Computed values

Calculations on an O atom (neighbours In at 2.07 Å (which has 5 O), Zn at 2.08 Å (4 O), In at 2.17 Å (5 O); 2.79 Å from the defect) at an O vacancy holding one H (charge +1; as H on metal; the missing O was bonded to 3 In and 1 Ga; nearest metals Ga at 1.9 Å, In at 2.2 Å, In at 2.4 Å, In at 2.5 Å and Ga at 3.4 Å) in amorphous 2:1:2 indium-gallium-zinc oxide with HSE06 on r²SCAN geometries (remark: such values missed their lab check; a learned potential made the glass) yield a ¹⁷O QCC (C_Q) of 6.26 MHz and an EFG asymmetry parameter η of 0.27.